Simulation summary

hybrid DFT (HSE06) predicts that CaMg6MnO8 (P4/mmm) has a highest Mn on-site moment magnitude within atom-centered spheres of 4.21 μB.
hybrid DFT (HSE06) predicts that BaYCr2O8 (C2) has a highest Cr on-site moment magnitude within atom-centered spheres of 0.75 μB.
hybrid DFT (HSE06) gives Cu3(SeO3)2F2 (C2/m) a highest Cu on-site moment magnitude within atom-centered spheres of 0.78 μB.
hybrid DFT (HSE06) predicts that RbCaFe2Br8 (P-1) has a highest Fe on-site moment magnitude within atom-centered spheres of 3.91 μB and a highest Br on-site moment magnitude within atom-centered spheres of 0.17 μB.
hybrid DFT (HSE06) gives Fe3NiP8 (P2/m) a highest Fe on-site moment magnitude within atom-centered spheres of 0.77 μB.
hybrid DFT (HSE06) gives FeAl2F9 (P-3m1) a highest Fe on-site moment magnitude within atom-centered spheres of 4.16 μB.
hybrid DFT (HSE06) predicts that AgPtH2Cl8 (C2/m) has a highest Ag on-site moment magnitude within atom-centered spheres of 0.42 μB and a highest Cl on-site moment magnitude within atom-centered spheres of 0.12 μB.
hybrid DFT (HSE06) predicts that Cs3MoF6 (I4/mmm) has a highest Mo on-site moment magnitude within atom-centered spheres of 1.72 μB.